DFT results

CaLaAlO4 (I4mm), (100) face / r2SCAN / E_surf 1.39 J/m2
ScTi9N9 (P-1), (-121) face / PBEsol / E_surf 1.60 J/m2